Simulation summary

HSE06 ΔSCF on r2SCAN+rVV10 geometries predicts that a Cl atom (bonded to Hf; accepting an H bond from O) of intact adsorbed HfCp2Cl2 on hydroxylated m-HfO$_2$($\bar{1}$11) with terminal and bridging OH coverages of 2.3 and 2.3 nm⁻² (adsorbate coverage of 0.76 per nm²) (remark: its lab check passed, but had no case like this) has an E$_B$(Cl 2p3/2) (adsorbate-free surface E$_{vac}$ = 0, calibrated to one experimental line) of 203.28 eV.

DFT-r2SCAN predicts that Ni_Al at the Σ3 (112)[1$\bar{1}$0] STGB in CsCl-type RhAl (solute at its minimum-energy site, area per solute 0.87 nm²) has a smallest Ni-Al spacing around the Ni solute of 2.37 angstrom, a smallest Ni-Rh spacing around the Ni solute of 2.60 angstrom, a Bader charge of the nickel solute of -0.22 e, a Hirshfeld magnetic moment on the Ni solute atom of 0.40 Bohr magnetons and a Voronoi cell volume of the Ni solute of 13.7 Å³.